Calculations on Co6Ga2Se7S2 (F222, orthorhombic) with DFT (r2SCAN) yield a maximum local magnetic moment of 2.24 μB, a saturation magnetization of 0.00 T and an energy of the lowest non-ferromagnetic order relative to the ferromagnetic state of -169 meV per magnetic atom.
Calculations on Rb2Pb(CO3)2 (R-3m, rhombohedral) with DFT (r2SCAN) yield a net spin moment of 0.0 μ_B/atom.
With DFT (r2SCAN), we obtain for Cr4OS5 (C2, monoclinic) a formation energy from the elements of -1.2 eV/atom.
Calculations on FeCrTeO6 (P42nm, tetragonal) with r²SCAN+U yield a formation energy from the elements of -1.7 eV/atom.